Calculated properties

Task: estimate the DFT-PBEsol result for wurtzite InSb (+1.5% shear deformation between [0001] and [11-20]).
Answer: energy relative to the unstrained cell 0.385 meV/atom and shear stress 0.241 GPa

Q: What does revPBE give for WZ InP (under uniaxial strain of +4.5% in the [0001] direction, other dimensions fixed)?
A: The energy relative to the unstrained cell is 18.25 meV/atom and the uniaxial stress, positive in tension is 4.521 GPa.

Task: estimate the DFT-PBE result for ordered Sc0.75Al0.25N (space group R-3m) (uniaxial [11-20] strain of -1%).
Answer: energy relative to the unstrained cell 1.276 meV/atom and uniaxial stress, positive in tension -3.667 GPa

Q: What does GFN1-xTB (tight binding) give for willemite-II Si3N4 (biaxially strained by +1% in the (001) plane)?
A: The energy relative to the unstrained cell is 1.944 meV/atom and the mean in-plane stress, positive in tension is 2.978 GPa.

Q: What does DFT-PBE give for Ba2ZrSnO6 (space group Fm-3m) (biaxially strained by +2% in the (001) plane) (remark: doubtful)?
A: The energy relative to the unstrained cell is 9.846 meV/atom.

Q: What does PET-MAD-S 1.6+D3(BJ) (machine-learned potential) give for ordered Hf0.5Zr0.5Cl4 (space group P-1) (biaxially strained by -2.4% in the (100) plane)?
A: The energy relative to the unstrained cell is 2.128 meV/atom and the mean in-plane stress, positive in tension is -0.549 GPa.

Task: estimate the vdW-DF-cx result for Sn5SbAs6 (space group Cm) (biaxially strained by -1% in the (100) plane) (remark: doubtful: it includes the strain energy of another functional's geometry).
Answer: energy relative to the unstrained cell -2.477 meV/atom

Q: What does rigid-ion Morse (force field) give for ordered ZnSn0.5Ge0.5O3 (space group R3) (biaxially strained by -4.5% in the (0001) plane)?
A: The energy relative to the unstrained cell is 56.37 meV/atom and the mean in-plane stress, positive in tension is -20.80 GPa.

Task: estimate the Tersoff (force field) result for ordered Ge0.125Si0.875 (space group P-4m2) (biaxially strained by -3% in the (001) plane).
Answer: energy relative to the unstrained cell 16.75 meV/atom and mean in-plane stress, positive in tension -4.456 GPa

Task: estimate the PET-MAD-S 1.6 (machine-learned potential) result for KSrCO3F (space group P-6m2) (biaxially strained by +1% in the (11-20) plane).
Answer: energy relative to the unstrained cell 1.007 meV/atom and mean in-plane stress, positive in tension 0.977 GPa

Q: What does rev-vdW-DF2 give for Ge2InGaTe5 (space group P3m1) (biaxially strained by -2% in the (0001) plane)?
A: The energy relative to the unstrained cell is 5.603 meV/atom and the mean in-plane stress, positive in tension is -1.613 GPa.

Q: What does DFT-PBEsol give for Na2MgSe2 (space group Ibam) (uniaxial [001] strain of +2.4%)?
A: The energy relative to the unstrained cell is 0.975 meV/atom and the uniaxial stress, positive in tension is 0.670 GPa.

Task: estimate the DFT-PBEsol result for ZnO (space group P4_2/mnm) (under uniaxial strain of -2.25% in the [100] direction, other dimensions fixed).
Answer: energy relative to the unstrained cell 3.144 meV/atom and uniaxial stress, positive in tension -3.363 GPa

Q: What does GFN1-xTB (tight binding) give for ordered Si0.5Ge0.25Sn0.25 (space group P3m1) (uniaxial [1-100] strain of -1.5%)?
A: The energy relative to the unstrained cell is 1.579 meV/atom and the uniaxial stress, positive in tension is -1.329 GPa.

Task: estimate the rigid-ion Morse (force field) result for GeSi2O6 (space group C2) (+4.5% shear deformation between [010] and [100]).
Answer: energy relative to the unstrained cell 3.079 meV/atom and shear stress 1.595 GPa

Task: estimate the PET-MAD-S 1.6 (machine-learned potential) result for Al4N3P (space group Pm) (biaxially strained by +1.5% in the (001) plane, cell otherwise fixed).
Answer: energy relative to the unstrained cell 6.299 meV/atom and mean in-plane stress, positive in tension 5.273 GPa

Q: What does SevenNet-0 (machine-learned potential) give for Pd6GeSi2 (space group P-62m) (+1% uniaxial strain along [11-20]) (remark: doubtful: it relaxed to a cell whose proportions differ from the given one's by over 8%)?
A: The energy relative to the unstrained cell is 0.182 meV/atom and the uniaxial stress, positive in tension is 0.365 GPa.

Q: What does PET-OMat-S (machine-learned potential) give for VO2 (space group Pmc21) (+3% biaxial strain in the (001) plane) (remark: not the ground state)?
A: The energy relative to the unstrained cell is 16.52 meV/atom and the mean in-plane stress, positive in tension is 7.812 GPa.

Task: estimate the Tersoff (force field) result for SiO2 (space group Pna2_1) (under uniaxial strain of +3% in the [001] direction, other dimensions fixed).
Answer: energy relative to the unstrained cell 5.194 meV/atom and uniaxial stress, positive in tension 3.573 GPa

Q: What does PET-OMat-S (machine-learned potential) give for ordered Ba0.5Sr0.5MoO3 (space group P4/mmm) (biaxially strained by -1.2% in the (001) plane)?
A: The energy relative to the unstrained cell is 2.420 meV/atom and the mean in-plane stress, positive in tension is -2.425 GPa.

Q: What does rigid-ion Morse (force field) give for ordered Mg0.5Zn0.5O (space group R-3m) (uniaxial [1-100] strain of -2%)?
A: The energy relative to the unstrained cell is 3.269 meV/atom and the uniaxial stress, positive in tension is -5.653 GPa.

Task: estimate the PET-OMat-S (machine-learned potential) result for Ti2Ru3Al3 (space group P-4m2) (biaxially strained by +1.6% in the (100) plane, cell otherwise fixed).
Answer: energy relative to the unstrained cell 7.920 meV/atom and mean in-plane stress, positive in tension 5.199 GPa

Task: estimate the DFT-PBE result for Ruddlesden-Popper Sr2HfO4 (space group I4/mmm) (uniaxial [100] strain of +2%).
Answer: energy relative to the unstrained cell 4.020 meV/atom and uniaxial stress, positive in tension 4.204 GPa

Task: estimate the PET-OMAD-S (machine-learned potential) result for a free-standing 2D crystal of ordered W0.5Mo0.5O3 (uniaxial ΔL/L_0 = -2% along the in-plane direction orthogonal to a shortest lattice vector) (remark: doubtful).
Answer: energy relative to the unstrained cell 5.053 meV/atom and uniaxial stress, positive in tension -5.194 N/m